[rev-vdW-DF2 on r2SCAN+rVV10 geometries] amorphous HfSiO4, reaction Si-O + H2S → Si-SH + H-O of one molecule with one Si-O bond, at one 1.63 Å bond picked for a low transition state, with the attacked Si bonded to 4 O, and the leaving O to 1 Si and 1 Hf at an angle of 121° to the bond (remark: not checked against measurements; a learned potential made the glass; other bonds change too; the search is unsure in glasses with a metal): relative energy ΔE of the reactant complex (free gas + empty glass = 0) = -0.47 eV
[DD-r2SCAN] 4H-carborundum, Be replacing Si next to P replacing Si, most stable configuration of each charge state (remark: not checked against measurements): min eig(Pij), elastic dipole tensor, q = -1, EF − E_VBM = 0 (positive for expansion) = -7.0 eV, intermediate principal value of the elastic dipole tensor (positive = expansive) for charge state -1, Fermi level at the VBM = -6.3 eV, highest principal component of the elastic dipole tensor, P_max (charge state -1, Fermi level at the valence band maximum, positive for expansion of the host) = -2.0 eV
[r2SCAN molecular dynamics] silicon (100) (clean p(2×2) asymmetric-dimer starting surface, HBr uptake 6.8 nm⁻²), recoil ejection of Br from the surface, kick along the outward normal to the Br atom, which has 1 Br-Si bond to the surface and is outermost, 1.18 nm² cell at 0 K, one trajectory after a recoil of 4.076 eV, the departing fragment being the kicked atoms with any ligands that hung on them, less any that have broken away (remark: may be off, as the trajectory didn't conserve energy well): out-of-plane kinetic energy of the departing fragment at 583.79 fs = 0.16 eV, out-of-plane kinetic energy of the departing fragment at 823.59 fs = 0.07 eV
[DD-PBE0 on HSE06 geometries] alpha-aluminum(III) oxide, La replacing Al next to Zn replacing Al, charge 0, spin 1/2, about C1 symmetry, nucleus: La with 10 O at 2.14 to 3.00 Å, part of the defect, 4.12 Å from the atom with the most spin: Voronoi spin population of the atom = 0.023 electrons
[harmonic transition-state theory on rev-vdW-DF2] SiH3Cl* → SiH3* + Cl* on the Si-terminated NbSi2(10-12) surface with 3.9 N(CH3)2/nm² preadsorbed, slab area 1.53 × 10⁻¹⁴ cm² per cell (remark: this method missed its lab check on clean surfaces' barriers; the layer rearranges into a higher form than its reference, and a lower one may exist; any barrier to entering the layer is left out; only an estimate, as no saddle converged): log10 of the reactive sticking coefficient at 300 °C, neglecting site blocking by the layer = -3.0
[r²SCAN] amorphous InGaZnO4, Zn atom (with a share of the trapped electrons; neighbours O at 1.94, 1.99 and 1.99 Å; nearest metal In at 2.58 Å; 2.2 Å from the defect) at an O vacancy with one H 2.7 Å away (charge -1; as H on metal; the missing O was bonded to 1 In and 3 Zn; the metals nearest to the vacant site are In at 1.4 Å, Zn at 2.2 Å, Zn at 2.4 Å, Zn at 3.0 Å and In at 3.2 Å) (remark: a learned potential made the glass; metals trap two of the electrons, and in HSE06 such forms are almost never as stable as charge +1; includes a lasting rearrangement of the glass): change in s-orbital occupation in the atomic sphere relative to the same atom in the defect-free structure = 0.06
[TASK] H interstitial near the m-ZrO2(001)/a-SiO2 interface, d = 0.7 Å from interface 1 into a-SiO2, bonding: 1 O (q = +1), 1 Si (q = -1) (remark: one site in one model; its depth differs with its charge; the same calculation in HSE06 missed its lab check): Hubbard U of the defect level, U_eff, with q = 0 as the middle charge state = -4.02 eV
[r²SCAN] amorphous 1:3:2 indium-gallium-zinc oxide, O atom (bonded to 1 In, 1 Ga and 1 Zn; 3.41 Å from the defect) at an O vacancy holding two H (charge +2; as one H on metal and a hydroxyl; the missing O was bonded to 2 Ga and 2 Zn; nearest metals Zn at 1.5 Å, Ga at 1.9 Å, Zn at 2.2 Å, Ga at 2.3 Å and Ga at 3.3 Å) (remark: such values missed their lab check; a learned potential made the glass): ¹⁷O quadrupolar coupling constant C_Q = 6.66 MHz, ηQ = 0.36
[r2SCAN+rVV10] a-Al2SiO5, reaction Al-O + NH3 → Al-NH2 + H-O of one molecule with one Al-O bond, at one Al–O–Al bridge of 169° chosen for a low-energy transition state and product, scissile bond 1.72 Å, 4 O around the attacked Al, 2 Al around the leaving O (remark: barely checked against measurements; a learned potential made the glass; other bonds change too; probably about 0.2 eV too low, to judge by coupled cluster on molecules; the search is unsure in glasses with a metal; the attacked bond doesn't fully break): energy of the activated complex relative to the free gas and the bare glass = -0.39 eV
[rev-vdW-DF2] SiCl4 on NiSi(111) (Ni/Si termination) precovered by N,N′-diisopropylacetamidinate at 1.3 per nm², 1.54 nm² cell, iPr-amd: N,N'-diisopropylacetamidinate: longest Cl-Si bond length in the adsorbate = 2.04 angstrom
[r2SCAN+rVV10] anatase TiO2(001) ALD starting surface with 4.7 terminal hydroxyls (OH) per nm², reaction OH* + EtOH → OEt* + H2O (surface group's replacement), slab model with a 1.28 nm² lateral cell: d(H–O) at the TS (bond formed) = 1.24 angstrom, d(Ti–O) at the TS (bond formed) = 1.95 angstrom, d(O–H) at the TS (bond cleaved) = 1.17 angstrom, d(Ti–O) at the TS (bond cleaved) = 2.47 angstrom, lower bound on the imaginary frequency of the transition state = 675 cm-1
[LAK with a full core hole on r2SCAN geometries] amorphous 2:1:3 indium-gallium-zinc oxide, O atom (of a hydroxyl; neighbours Zn at 2.01 Å (which has 4 O), Ga at 2.19 Å (5 O), In at 2.21 Å (6 O); H at 0.980 Å; 0.98 Å from the defect) at interstitial H (charge +1; as a hydroxyl; nearest metals Zn at 2.3 Å, In at 2.3 Å, Zn at 2.4 Å, Ga at 2.7 Å and Zn at 3.0 Å) (remark: such values missed their lab check; a learned potential made the glass): oxygen K-edge absorption threshold shift ΔE relative to the same atom in the absence of the defect = 1.66 eV, change in oxygen K-edge X-ray absorption centroid energy from that of the same atom without the defect = 1.01 eV
[G₀W₀@r2SCAN + r2SCAN+rVV10 relaxation energies] GaAlSb2 [P-4m2], interstitial P, an ordered alloy (remark: a lower state may be missing; spin-orbit coupling matters here, and is left out; a charge may not be stable; not converged with the cell's size; not checked against measurements): ε(+/0) − Ev = 0.48 eV, ε(0/-) − Ev = 0.52 eV
[HSE06 on r2SCAN geometries] amorphous In-Zn oxide (In:Zn = 2:1), O atom (bonded to 2 In and 1 Zn; 2.69 Å from the defect) at an O vacancy with one H 2.5 Å away (charge -1; as H on metal; the missing O was bonded to 4 In; the metals nearest to the vacant site are In at 1.6 Å, In at 1.9 Å, In at 2.4 Å, In at 2.6 Å and Zn at 3.6 Å) (remark: such values missed their lab check; a learned potential made the glass; it may ionize in a larger cell; metals trap two of the electrons, and in HSE06 such forms are almost never as stable as charge +1): ¹⁷O quadrupolar coupling constant C_Q = 4.85 MHz
[HSE06 on r2SCAN+rVV10 geometries] wurtzite-structure GaN containing 16.7 at.% magnesium and 16.7 at.% silicon relative to total cations, (0001) film, biaxial strain ε = 0%, one Ga32Mg8Si8N48 quasirandom cell, lowest-lying unconstrained +P to −P path found, 48 f.u.: theoretical bandgap energy (at the transition state) = 3.2 eV
[PBEsol on HSE06 geometries] monoclinic hafnium(IV) oxide, Sn replacing Hf next to Sn replacing Hf, charge +1, spin 1/2, about C1 symmetry, nucleus: O with 3 Hf at 2.03 to 2.16 Å, 2.83 Å from the atom with the most spin: isotropic hyperfine interaction with the oxygen-17 nucleus = -3.39 MHz, anisotropic part b of the ¹⁷O hyperfine interaction (A∥ = a_iso + 2b) = -9.43 MHz, quadrupolar coupling constant χ of oxygen-17 = -1.02 MHz, Voronoi spin population of the atom = 0.060 electrons